Computed values

formula	case	functional	remark	Arrhenius parameter Ea of molecular desorption at 250 °C [eV]	lg(k_des/s⁻¹), molecular desorption, T = 150 °C	lg(k_des/s⁻¹), molecular desorption, T = 250 °C	lg(k_des/s⁻¹), molecular desorption, T = 350 °C	lg(k_des/s⁻¹), molecular desorption, T = 450 °C
hydroxylated monoclinic HfO2(-111), with 2.3 terminal OH and 2.3 bridging OH per nm²	RuO4 adsorbed, 1.31 nm² cell	transition-state theory on ωB97M-V//r²SCAN+rVV10	not checked against measurements	1.02	5.6	8.0	9.5	10.6